{"compound": "RbMgN3O6", "space_group": "R3", "method": "r²SCAN", "static k value": 7}
{"compound": "Sr2AlVO6", "space_group": "Fm-3m", "method": "GGA-PBEsol", "static k value": 39}
{"compound": "K4HClBr2", "space_group": "P2/m", "system": "+1.5% biaxial strain in the (001) plane", "method": "GGA-PBEsol", "static k value": 7}
{"compound": "NaAlSe2", "space_group": "C2", "system": "+2.4% uniaxial strain along [010], other dimensions held", "method": "GGA-PBEsol", "static k value": 5}
{"compound": "ordered Mg0.5Zn0.5S0.5Se0.5", "space_group": "R3m", "system": "at 1 GPa", "method": "GGA-PBEsol", "static k value": 8}
{"compound": "ordered GaP0.6As0.4", "space_group": "C2", "method": "GGA-PBEsol", "remark": "doubtful", "static k value": 14}
{"compound": "BeZn2Se3", "space_group": "P3m1", "system": "at 1 GPa", "method": "PBEsol+U+D3(BJ)-ATM", "static k value": 9}
{"compound": "Mg2Ag4Si2Se5S3", "space_group": "P1", "method": "GGA-PBEsol", "remark": "doubtful", "static k value": 9}
{"compound": "Cs3Bi3Se5S", "space_group": "Cm", "method": "GGA-PBEsol", "remark": "doubtful", "static k value": 32}
{"compound": "Na2SrPbBr6", "space_group": "R3", "system": "on the lattice of Na2SrPbCl6", "method": "GGA-PBEsol", "static k value": 7}
{"compound": "ordered Mg1.5Cd0.5OS", "space_group": "C2", "method": "GGA-PBEsol", "static k value": 8}
{"compound": "Cs5F4Cl", "space_group": "C2/m", "system": "+2.25% shear strain between [100] and [010]", "method": "r²SCAN", "static k value": 10}
{"compound": "LaCoH6", "space_group": "R-3m", "method": "LDA", "static k value": 28}
{"compound": "CdZn3Te4", "space_group": "Pm", "system": "on the lattice of MgZn3Te4", "method": "r²SCAN", "static k value": 10}
{"compound": "TaNO", "space_group": "I41md", "system": "+1.5% biaxial strain in the (001) plane", "method": "GGA-PBEsol", "static k value": 44}
{"compound": "ordered MgS0.5Se0.25Te0.25", "space_group": "I-42m", "method": "r²SCAN", "static k value": 7}